First-principles data

crystal & space group & case & method & remark & result \\
\hline
Fr1 Ga1 O2 & I$\bar{4}$2d & -2.4% biaxial strain in the (001) plane & PET-MAD-S 1.6 (machine-learned potential) & - & V/N 19 Å³ per atom \\
Sr4SnP & P4/mmm & - & PBEsol & - & DOS near E$_{F}$ (about ±0.2 eV) 0.453 states/eV per atom; Voigt–Reuss–Hill shear modulus 17.24 GPa; isotropic Young's modulus in the Voigt–Reuss–Hill (VRH) scheme 43.80 GPa; second-order elastic constant C$_{11}$ 54.53 GPa; second-order elastic constant C$_{12}$ 28.63 GPa; second-order elastic constant C$_{13}$ 12.50 GPa \\
Ba1 Sc1 Zn1 & P4/mmm & - & PBEsol & - & DOS near E$_{F}$ (about ±0.2 eV) 1.354 states/eV per atom; Voigt–Reuss–Hill shear modulus 19.54 GPa; isotropic Young's modulus in the Voigt–Reuss–Hill (VRH) scheme 48.52 GPa; second-order elastic constant C$_{11}$ 52.30 GPa; second-order elastic constant C$_{12}$ 11.82 GPa; second-order elastic constant C$_{13}$ 25.36 GPa \\
Ag2 Be1 Sn1 Te4 & I$\bar{4}$2m & +1.5% shear strain between [100] and [001] & PBEsol & without LO-TO splitting & ω$_{max}$(Γ) 462 cm^-1 \\
Cu3 Na1 Se2 & P$\bar{3}$m1 & - & GW (G0W0 from r2SCAN) & - & calculated bandgap energy 1.2 eV \\
Hf3 N6 Na2 Zr1 & Cm & - & r2SCAN & - & average high-frequency dielectric constant 6.909; orientationally averaged refractive index in the long-wavelength limit 2.629 \\
TeO2 & C2 & +1.5% biaxial strain in the (100) plane & PBEsol & doubtful: it relaxed to a cell whose proportions differ from the given one's by over 8% & strain energy per atom 1.400 meV atom⁻¹; average in-plane stress (tensile positive) 0.969 GPa \\
Ag1 Ge2 La1 Ru2 & P4mm & - & r2SCAN+rVV10 & - & ΔH$_{f}$ -0.5 eV/atom \\
Cs1 I2 K2 O1 Rb1 & I4mm & - & SevenNet-l3i5 (machine-learned potential) & without LO-TO splitting & ω$_{max}$(Γ) 241 cm^-1 \\
C1 Hf2 N2 Ti1 & I4/mmm & on the lattice of Hf2ZrCN2 & r2SCAN & - & DOS near E$_{F}$ (about ±0.2 eV) 0.292 states/eV per atom; unscreened plasma energy averaged over polarisation directions 5.814 eV; ab-plane unscreened plasma frequency 6.707 eV; c-axis Drude plasma frequency 3.381 eV; ρ × λ (directional average) 11.02 10⁻¹⁶ Ω m²; basal-plane ρλ 8.645 10⁻¹⁶ Ω m² \\
As4 Ga3 In2 N1 & R3m & +2% biaxial strain in the (0001) plane & PBEsol & - & strain energy per atom 7.713 meV atom⁻¹; average in-plane stress (tensile positive) 2.682 GPa \\
K1 Na2 O3 P1 S1 & Cm & -1.5% biaxial strain in the (001) plane & PBEsol & - & wavenumber of the lowest-lying optical phonon at the Brillouin zone centre (negative if imaginary) 89.00 cm^-1; average high-frequency dielectric constant 2.832; orientationally averaged refractive index in the long-wavelength limit 1.683 \\